First-principles data

## WSi<sub>3</sub> electrode on amorphous HfO<sub>2</sub>
DFT (r2SCAN) results
remark: a learned potential made the glass
Φ<sub>m</sub>,vac (separated metal slab): 4.752 eV
unrelaxed W<sub>sep</sub>: 1.630 J/m2

## NbSi on amorphous HfSiO4
DFT (r2SCAN) results
remark: a learned potential made the glass
Φ<sub>m</sub>,vac (separated metal slab): 4.316 eV
unrelaxed W<sub>sep</sub>: 0.980 J/m2